B13Ir2Ta5 (No. 187) | PBE | ρ: 12.35 g/cm^3 | cohesion energy: 7.35 eV per atom | density of states at the Fermi energy: 0.23 per eV per atom
cobalt tetrafluoride (No. 148), element: Li | the filling of voids (a learned potential's choice of filling) | inserted Li per f.u.: 0.33
LaMnOP (No. 129) | r2SCAN | ρ: 5.49 g/cm^3 | E_hull (compound itself excluded from the hull): -162 meV/atom | cohesion energy: 5.58 eV per atom
HfOZr2 (No. 20) | r2SCAN | total magnetic moment per atom: 0.00 μ_B/atom